Simulation summary

With ωB97M-V//ωB97X-D3(BJ), we obtain for the gas-phase dissociative ionization e⁻ + Ru(chd)(CO)3 → Ru(chd)(CO)2 + CO⁺ + 2 e⁻ (chd: 1,3-cyclohexadiene) (remark: not checked against measurements) a thermochemical threshold E_th(0 K) of 15.83 eV. Calculations on dissociative electron capture by gaseous SnCl₃(OCH₂CF₃) to give SnCl₂(OCH₂CF₃) + Cl⁻ with ωB97M-V//ωB97X-D3(BJ) (remark: not checked against measurements) yield a thermochemical threshold E_th(0 K) of -0.04 eV.